First-principles data

Compound & Space group & Case & Theory & Remark & Surface energy [J/m²] & experimental value \\
\hline
RuIr2Si6(100) surface & I4/mmm, No. 139 & slab thickness = 3.9 Å & PET-OMat-S (machine-learned potential) & - & 1.2 & - \\
FeSi-type OsSi & P213 & (001) surface, 11.9 Å film & DFT-PBEsol & - & 3.0 & - \\
zinc-blende GaP(110) surface & F-43m, No. 216 & slab thickness = 15.4 Å & DFT-r2SCAN & doubtful: it includes the strain energy of another functional's geometry & 0.9 & surface energy = 1.9 J/m² (zinc-blende, (110) face) \\
MoN(11-20) surface & P63/mmc, No. 194 & slab thickness = 4.2 Å & DFT-PBEsol & - & 2.7 & - \\
Li3Cd(110) surface & Fm-3m, No. 225 & slab thickness = 4.7 Å & PBEsol+D3 & doubtful: it includes the strain energy of another functional's geometry & 0.8 & - \\
w-BN & P63mc & (10-10) surface, 11.0 Å film & MS2 & doubtful: it includes the strain energy of another functional's geometry & 2.2 & - \\
Lu2PBi(11-20) surface & R-3m, No. 166 & slab thickness = 4.0 Å & DFT-PBEsol & - & 1.0 & - \\
TiWRuCu(110) surface & P4mm, No. 99 & slab thickness = 8.8 Å & MACE-MPA-0 (machine-learned potential) & - & 1.8 & - \\
Sc2V(11-20) surface & P-6m2, No. 187 & slab thickness = 9.4 Å & PET-OMat-S (machine-learned potential) & - & 1.2 & - \\
SiC & Pmma & (100) surface, 7.5 Å film & non-SCC DFTB (tight binding) & - & 1.1 & SiC (phase not stated): mean surface energy = 2.8 J/m² (ceramic) \\
Ni3In2Bi2(001) surface & C2/m, No. 12 & slab thickness = 15.4 Å & DFT-r2SCAN & - & 0.6 & - \\
TiMoAl4 & P2/m & (100) surface, 18.3 Å film & DFT-PBE & - & 1.6 & - \\